formula; symmetry; case; theory; result
M-type LuTaO₄; C2/c, no. 15; Ta-on-Lu antisite (Ta_Lu); r²SCAN with HSE06 band edges; "(+2/+1) CTL above the VBM 3.99 eV; (+2/+1) CTL below the CBM 1.73 eV; (+1/0) CTL above the VBM 4.98 eV; (+1/0) CTL below the CBM 0.74 eV; (0/-1) CTL above the VBM 5.10 eV; (0/-1) CTL below the CBM 0.62 eV"
bismuth tungsten oxide Bi₆WO₁₂; R-3, no. 148; N-on-O substitution (N_O), 18f (0.04, 0.17, 0.88), growth conditions giving the lowest defect formation energy; r²SCAN+rVV10 with HSE06 band edges; formation energy with the Fermi level at midgap 2.37 eV